First-principles data

| crystal | symmetry | system | method | mean U by linear response [eV] | mean V to the ligands by linear response [eV] | d share of the valence-band top by PBEsol+U+V [%] |
|---|---|---|---|---|---|---|
| CoVO3 | Pnma | element: Co | PBEsol+U+V | 7.95 | 0.96 | 19 |
| CuFeSe2 | Fmm2 | element: Fe | PBEsol+U+V | 6.09 | 0.57 | 35 |
| TiVF6 | P312 | element: V | PBEsol+U+V | 7.00 | 1.60 | 83 |
| LaCuO3 | R-3c | element: Cu | PBEsol+U+V | 9.61 | 1.19 | 7 |